First-principles data

According to r2SCAN, Ni2OTi4 (space group R3m) has a shear modulus G of 82 GPa and an E of 213 GPa. Experimentally, Ni2OTi4 (phase not stated) has a Young's modulus of 261.9 GPa (reaction phase in brazed joint, nanoindentation).

According to r2SCAN, In3O6Sn (space group R3) has a shear modulus G of 57 GPa and an E of 154 GPa.

At the r²SCAN+rVV10 level, Sc5Ti6B10C6 (space group P-3m1) shows a shear modulus G of 195 GPa and an E of 452 GPa.

According to r2SCAN, HfN4Ti3 (space group Cmmm) has a shear modulus G of 190 GPa and an E of 467 GPa.

At the r²SCAN+rVV10 level, O6TeW (space group R-3) shows a shear modulus G of 111 GPa and an E of 234 GPa.

At the r2SCAN level, CoHf6Sb2 (space group P-62m) shows a shear modulus G of 79 GPa and an E of 197 GPa.

According to r2SCAN, Cd3GeO5 (space group P21) has a shear modulus G of 37 GPa and an E of 100 GPa.

At the r2SCAN level, Nb2PS (space group Pmm2) shows a shear modulus G of 122 GPa and an E of 302 GPa.

According to r2SCAN, ZrTaN2 (space group P63/mmc) has a shear modulus G of 146 GPa and an E of 377 GPa.

According to r2SCAN, N3NiTa2 (space group P63/mcm) has a shear modulus G of 183 GPa and an E of 459 GPa.

According to PBEsol, Al3NiRh2Y3 (space group P-62m) has a shear modulus G of 29 GPa and an E of 81 GPa.

According to r2SCAN, Ca4Pb3Pt (space group P4/mmm) has a shear modulus G of 25 GPa and an E of 64 GPa.